Computed values

crystal & system & method & remark & result \\
\hline
amorphous InGaZnO4 of low density (5.24 g/cm³) & O atom (of a hydroxyl; neighbours Ga at 1.85 Å (which has 4 O), In at 2.18 Å (5 O); H at 0.992 Å; 0.99 Å from the defect) at interstitial H (charge -1; as a hydroxyl; nearest metals Ga at 2.5 Å, In at 2.6 Å, Zn at 2.8 Å, In at 3.0 Å and In at 3.1 Å) & DFT (r2SCAN) & not checked against measurements; a learned potential made the glass; metals trap two of the electrons, and in HSE06 such forms are almost never as stable as charge +1; without the cell's charged background, about 0.2 eV higher per unit of positive charge; with the core hole its sign may differ & initial-state contribution to the O 1s binding energy shift from the average over O atoms in the defect-free film 0.06 eV; initial-state O 1s core-level binding energy shift relative to the same atom in the defect-free structure 0.50 eV \\
the gas-phase reaction SiH3Br → SiH3 + Br & - & ωB97M-V//PBE0-D3(BJ) & not checked against measurements & molar reaction enthalpy at 298 K 381.1 kJ mol⁻¹ \\